Calculated properties

Nb3Mn8Ir [P3m1], neutral Nb-on-Mn antisite (site 1 of 4), 36-atom cell; DFT-PBEsol; density of states within about 0.4 eV of the Fermi level 1.219 states/eV per atom
Mn8Si [I4/mmm]; DFT-PBEsol (remark: without LO-TO splitting); highest zone-center phonon frequency 352 cm⁻¹